Simulation summary

Crystal, Symmetry, Case, Functional, Remark, Result
cubic TiN (titanium nitride), "Fm-3m, cubic", under [110] uniaxial compressive stress, r²SCAN, -, lowest elastic wave modulus when strained 14% in compression 91.7 GPa; lowest elastic wave modulus when strained 18% in compression 61.6 GPa
cubic RuAl (ruthenium aluminide), "Pm-3m, cubic", "stretched along [100] with all other stress components relaxed to a constant 4 GPa hydrostatic pressure, stress and strain in excess of their hydrostatic values", r²SCAN, -, smallest Christoffel matrix eigenvalue ρv² over all directions at 15% tensile strain 57.0 GPa
cubic MgO (magnesium oxide), "Fm-3m, cubic", "tensile loading in the [110] direction, uniaxial stress state", r²SCAN, -, smallest Christoffel matrix eigenvalue ρv² over all directions at 15% tensile strain 8.8 GPa
cubic C (carbon), "Fd-3m, cubic", "under (110)[1-10] shear, all other stress components relaxed", r²SCAN, -, effective elastic constant of the slowest sound wave at shear strain γ = 35% 81.2 GPa
orthorhombic TiSi2 (titanium disilicide), "Fddd, orthorhombic", "C54 structure, axes b < a < c, in biaxial tension in (100), equal strains in the plane, free along its normal", r²SCAN, past the first instability in r2SCAN, lowest Christoffel eigenvalue ρv² over all propagation directions (10% biaxial strain) -194.8 GPa; lowest Christoffel eigenvalue ρv² over all propagation directions (12% biaxial strain) -8.6 GPa
Ni, Fm-3m, "in shear on (111) along [11-2], other stresses relaxed", GGA-PBEsol, -, effective elastic constant of the slowest sound wave at shear strain γ = 12.2% 13.1 GPa
cubic Rh (rhodium metal), "Fm-3m, cubic", "stretched along [100] with all other stress components relaxed to a constant 8 GPa hydrostatic pressure, stress and strain in excess of their hydrostatic values", r²SCAN, "run without spin, though a magnetic state lies lower at the highest stress", smallest Christoffel matrix eigenvalue ρv² over all directions at 10% tensile strain 84.0 GPa
GeTe, R3m, "polar rhombohedral structure, in tension along [10-10], other stresses relaxed", r²SCAN, -, smallest Christoffel matrix eigenvalue ρv² over all directions at 2.1% tensile strain 4.9 GPa
tetragonal MoSi2 (molybdenum disilicide), "I4/mmm, tetragonal", "C11b phase, under uniaxial tensile stress along [110]", r²SCAN, -, smallest Christoffel matrix eigenvalue ρv² over all directions at 10% tensile strain 109.7 GPa
cubic Ir (iridium), "Fm-3m, cubic", "stretched along [100] with all other stress components relaxed to a constant 4 GPa hydrostatic pressure, stress and strain in excess of their hydrostatic values", r²SCAN, -, smallest Christoffel matrix eigenvalue ρv² over all directions at 10% tensile strain 136.6 GPa
Al2O3, R-3c, "corundum-type structure, in compression along [0001], other stresses relaxed", r²SCAN, past the first instability in r2SCAN, lowest elastic wave modulus when strained 24% in compression -73.6 GPa; lowest elastic wave modulus when strained 26% in compression -2265 GPa; lowest elastic wave modulus when strained 30% in compression -132.4 GPa
hexagonal TaN (tantalum nitride), "P-6m2, hexagonal", "structure type WC, [0001] tensile test with a constant 2 GPa equal triaxial tensile prestress, otherwise relaxed, stress and strain zeroed after prestressing", r²SCAN, past the first instability in r2SCAN, smallest Christoffel matrix eigenvalue ρv² over all directions at 17.5% tensile strain 40.8 GPa; smallest Christoffel matrix eigenvalue ρv² over all directions at 27.5% tensile strain -44.4 GPa
rhombohedral LiNbO3 (lithium niobate), "R3c, rhombohedral", "LiNbO3-type phase, under pure shear stress on (0001) along [2-1-10]", r²SCAN, -, effective elastic constant of the slowest sound wave at shear strain γ = 14% 3.0 GPa
cubic Ag (silver), "Fm-3m, cubic", "tensile loading in the [110] direction, uniaxial stress state", r²SCAN, -, smallest Christoffel matrix eigenvalue ρv² over all directions at 6.2% tensile strain 3.5 GPa
hexagonal GaN (gallium nitride), "P6_3mc, hexagonal", "wurtzite, uniaxial strain perpendicular to the (10-10) plane, in-plane lattice parameters fixed", r²SCAN, -, smallest Christoffel matrix eigenvalue ρv² over all directions at 15% tensile strain 59.9 GPa
cubic NiAl (nickel monoaluminide), "Pm-3m, cubic", under [100] uniaxial compressive stress, r²SCAN, -, lowest elastic wave modulus when strained 8% in compression 12.0 GPa; lowest elastic wave modulus when strained 10% in compression 6.2 GPa
cubic CoSi2 (cobalt disilicide), "Fm-3m, cubic", "fluorite structure, [111] tension at a constant hydrostatic pressure of 4 GPa, other stress components relaxed, stress and strain relative to the hydrostatic state", r²SCAN, the structure may change to another form before the highest stress, smallest Christoffel matrix eigenvalue ρv² over all directions at 17.5% tensile strain 27.5 GPa; smallest Christoffel matrix eigenvalue ρv² over all directions at 22.5% tensile strain 28.1 GPa
monoclinic HfO2 (hafnia), "P2_1/c, monoclinic", "baddeleyite-type, a < b < c setting, β = 100°, [001] compression with zero transverse and shear stresses", r²SCAN, past the first instability in r2SCAN, lowest elastic wave modulus when strained 20% in compression 77.0 GPa; lowest elastic wave modulus when strained 22% in compression -7.4 GPa
cubic CaF2 (calcium fluoride), "Fm-3m, cubic", "C1 fluorite lattice, fully relaxed shear along [11-2] on the (111) plane", r²SCAN, past the first instability in r2SCAN, effective elastic constant of the slowest sound wave at shear strain γ = 17.5% 11.0 GPa; effective elastic constant of the slowest sound wave at shear strain γ = 21% 2.5 GPa; effective elastic constant of the slowest sound wave at shear strain γ = 24.5% -9.3 GPa
trigonal SiO2 (silica), "P3_121, trigonal", "low-quartz structure, tension ∥ [10-1-1], all other σij = 0", r²SCAN, "the indices depend on the axes' setting, which may be turned 180° about c from the usual one", smallest Christoffel matrix eigenvalue ρv² over all directions at 4.4% tensile strain 13.5 GPa
Au, Fm-3m, "in shear on (001) along [100], other stresses relaxed", r²SCAN, -, effective elastic constant of the slowest sound wave at shear strain γ = 5.2% 1.6 GPa
hexagonal Si3N4 (silicon nitride), "P6_3/m, hexagonal", "structure type β-Si3N4, shear loading on (10-10) parallel to [-12-10], other σij = 0", r²SCAN, -, effective elastic constant of the slowest sound wave at shear strain γ = 26.2% 53.4 GPa
monoclinic Ga2O3 (gallium(III) oxide), "C2/m, monoclinic", "β-Ga2O3 type, a > c > b, monoclinic angle 104°, [10-1] tension, other stress components relaxed", r²SCAN, -, smallest Christoffel matrix eigenvalue ρv² over all directions at 7.5% tensile strain 31.4 GPa; smallest Christoffel matrix eigenvalue ρv² over all directions at 8.8% tensile strain 24.9 GPa
Ru, P63/mmc, "in uniaxial strain normal to (11-20), lateral lattice held", r²SCAN, past the first instability in r2SCAN, smallest Christoffel matrix eigenvalue ρv² over all directions at 12% tensile strain 52.4 GPa; smallest Christoffel matrix eigenvalue ρv² over all directions at 15% tensile strain 12.8 GPa
rhombohedral LiTaO3 (lithium tantalate), "R3c, rhombohedral", "LiNbO3 prototype, isotropic in-plane tensile strain in (10-10), out-of-plane dimension relaxed", r²SCAN, -, lowest Christoffel eigenvalue ρv² over all propagation directions (4% biaxial strain) 32.2 GPa
InSb, F-43m, "in tension along [100], other stresses relaxed", r²SCAN, -, smallest Christoffel matrix eigenvalue ρv² over all directions at 27.5% tensile strain 1.8 GPa
cubic Al (aluminum), "Fm-3m, cubic", "tensile loading in the [111] direction, uniaxial stress state", r²SCAN, past the first instability in r2SCAN, smallest Christoffel matrix eigenvalue ρv² over all directions at 17.5% tensile strain 5.3 GPa; smallest Christoffel matrix eigenvalue ρv² over all directions at 20% tensile strain 1.1 GPa
cubic GaAs (gallium arsenide), "F-43m, cubic", "under (111)[11-2] shear, all other stress components relaxed", r²SCAN, -, effective elastic constant of the slowest sound wave at shear strain γ = 28% 6.4 GPa
tetragonal ZrO2 (zirconium dioxide), "P4_2/nmc, tetragonal", "tetragonal structure, in shear on (010) along [100], other stresses relaxed", r²SCAN, past the first instability in r2SCAN, effective elastic constant of the slowest sound wave at shear strain γ = 10.5% -34.1 GPa; effective elastic constant of the slowest sound wave at shear strain γ = 17.5% -5018.3 GPa
cubic AuAl2 (purple plague), "Fm-3m, cubic", "fluorite lattice, pulled along [100], free to deform laterally and in shear", r²SCAN, past the first instability in r2SCAN, smallest Christoffel matrix eigenvalue ρv² over all directions at 17.5% tensile strain -3.6 GPa; smallest Christoffel matrix eigenvalue ρv² over all directions at 20% tensile strain -7.8 GPa; smallest Christoffel matrix eigenvalue ρv² over all directions at 32.5% tensile strain -24.9 GPa
cubic BN (boron nitride), "F-43m, cubic", "tensile loading in the [111] direction, uniaxial stress state", r²SCAN, -, smallest Christoffel matrix eigenvalue ρv² over all directions at 8.8% tensile strain 107.4 GPa
orthorhombic NiSi (nickel monosilicide), "Pnma, orthorhombic", "MnP structure with b < a < c, under (010) biaxial tension, equal in-plane strains, zero out-of-plane normal stress", r²SCAN, -, lowest Christoffel eigenvalue ρv² over all propagation directions (2.5% biaxial strain) 13.2 GPa